An interstitial Au atom in zinc-blende GaAs (charge +1, no free-carrier scattering) was studied in r2SCAN + T-matrix and Boltzmann transport (remark: this method missed its lab check on dopants that give free carriers; the defect's scattering is probably a little low), where its defect concentration giving Δκ$_{L}$/κ$_{L}$,0 = −10% at 300 K equals 2.7e+18 per cm³ and its defect concentration giving Δκ$_{L}$/κ$_{L}$,0 = −50% at 300 K equals 5.6e+19 per cm³. A Ca substitutional on In in bixbyite In$_{2}$O$_{3}$ (C2-symmetric In site, charge +1, no free-carrier scattering) was studied in r2SCAN + T-matrix and Boltzmann transport (remark: this method missed its lab check on dopants that give free carriers; the defect's scattering is probably a little low), where its defect concentration giving Δκ$_{L}$/κ$_{L}$,0 = −10% at 300 K equals 4.6e+19 per cm³ and its defect concentration giving Δκ$_{L}$/κ$_{L}$,0 = −50% at 300 K equals 7.6e+20 per cm³. Within r2SCAN + T-matrix and Boltzmann transport, an interstitial Mo atom in c-BN (neutral) (remark: this method missed its lab check) is found to have a defect concentration giving Δκ$_{L}$/κ$_{L}$,0 = −10% at 300 K of 1.2e+18 per cm³ and a defect concentration giving Δκ$_{L}$/κ$_{L}$,0 = −50% at 300 K of 1.7e+19 per cm³. Mo at a substitutional site in diamond (C) (charge +2, Mo relaxed off the site, no free-carrier scattering) was studied in PBEsol (partly with r2SCAN force constants) + T-matrix and Boltzmann transport (remark: the same calculation in r2SCAN missed its lab check on dopants that give free carriers; from a small supercell, whose images affect the defect strongly), where its defect concentration giving Δκ$_{L}$/κ$_{L}$,0 = −10% at 300 K equals 8.8e+17 per cm³ and its defect concentration giving Δκ$_{L}$/κ$_{L}$,0 = −50% at 300 K equals 1.3e+19 per cm³.